Q: What does linear response in r2SCAN give for orthorhombic Mg6RhAg5 intermetallic in Immm, orthorhombic?
A: The electron-phonon coupling strength from r²SCAN with any correction for spin-orbit interaction is 0.26.